DFT results

When ZnSi2Te in I-42d is calculated with HSE06+D3, the volume is 23.7 Å³ per atom.
When La2BiFe3O9 in P3c1 is calculated with r2SCAN+U, the formation energy is -2.39 eV per atom.
When the protactinium zirconium nitride PaZr5N6 in C2/m is calculated with DFT-r2SCAN, the formation energy is -1.90 eV per atom.
When the nickel hafnium selenide NiHf3Se6 in P63cm is calculated with DFT-HSE06, the theoretical band gap is 0.69 eV.
When wurtzite GaN (temperature: 300, grain: 20) is calculated with DFT-r2SCAN, the lattice thermal conductivity along c at 300 K by the Boltzmann equation in r2SCAN is 232.34 W/(m K). In experiments on it, the thermal conductivity is 2 W/(cm K) (single crystal, 1e+18 carriers per cm³, along c, 298 K, n-type, laser flash).
We ran r2SCAN+rVV10 on the tantalum nitride Ta3N2 in P63/mmc and found that its density is 15.48 g/cm³, its energy above competing phases is 143 meV/atom, its cohesive energy is 8.01 eV/atom and its states at Fermi level is 0.26 per eV per atom.
When Ag2Hg2AsI3 in P-4m2 (temperature: 600) is calculated with self-consistent phonons (a learned potential corrected by r2SCAN, on DFT's structure as the potential relaxed it when warm), the lowest static frequency in the superlattice at 600 K by SCPH in a potential corrected to r2SCAN is -5 cm⁻¹, the static frequency of the softest mode that doubles the cell at 600 K by SCPH in a potential corrected to r2SCAN is -5 cm⁻¹, the static frequency of the lowest optical mode at Γ at 600 K by SCPH in a potential corrected to r2SCAN is 16 cm⁻¹, the static frequency of the lowest optical mode at Γ, if it's polar, at 600 K by SCPH in a potential corrected to r2SCAN is 16 cm⁻¹, the anharmonicity σ at 600 K by SCPH in a potential corrected to r2SCAN is 0.55 and the vibrational free energy at 600 K by SCPH in a potential corrected to r2SCAN is -290.4 meV per atom.
When the titanium vanadium iron silicide Ti5V4Fe15Si8 in F-43m is calculated with DFT-r2SCAN, the formation energy is -0.38 eV per atom.
We ran DFT-r2SCAN on the scandium aluminum boride Sc3AlB8 in P6/mmm and found that its bulk modulus is 199 GPa.
When the terbium yttrium nitride Tb5YN4 in P-3m1 is calculated with DFT-r2SCAN, the volume is 18.5 Å³ per atom.
When the (102) surface plane of silver gold tantalum telluride Ag2AuTaTe4 in P-42m is calculated with r2SCAN+rVV10, the surface energy is 0.54 J/m².
We ran DFT-r2SCAN on TaNbGeSi3 (102) in P4mm and found that its surface energy is 1.88 J/m².
When PdAs2Se2 in R-3m (spin-orbit: if heavy) is calculated with linear response in r2SCAN, the electron-phonon coupling λ in r2SCAN, with any correction for spin-orbit coupling is 0.53.
When the mercury gallium sulfide HgGa2S2 in R-3m is calculated with r2SCAN+rVV10, the barrier to sliding is 1.31 meV/Å² and the barrier to sliding, at the harder gap if there are two is 1.31 meV/Å².
We ran Boltzmann equation in PET-OMat, on a structure that the potential relaxed and DFT didn't on the copper zinc molybdenum oxide CuZn2MoO4 in P-3m1 (temperature: 300) and found that its share of the lattice thermal conductivity that is tunnelling between modes at 300 K by the Boltzmann equation in a learned potential is 0.45 %, its share of the heat-carrying phonons' scattering that is by four-phonon collisions at 300 K by the Boltzmann equation in a learned potential is 9.3 %, its free path beyond which half of the heat is carried at 300 K by the Boltzmann equation in a learned potential is 88.9 nm, its lattice thermal conductivity along a at 300 K by the Boltzmann equation in a learned potential is 32.19 W/(m K), its lattice thermal conductivity along b at 300 K by the Boltzmann equation in a learned potential is 32.19 W/(m K) and its lattice thermal conductivity along c at 300 K by the Boltzmann equation in a learned potential is 17.44 W/(m K).
When the rubidium zirconium arsenide Rb2ZrAs2 in P42/mcm is calculated with r2SCAN+rVV10, the lowest optical vibration at Γ is 16 cm⁻¹ and the highest vibration at Γ, with the longitudinal shift is 293 cm⁻¹.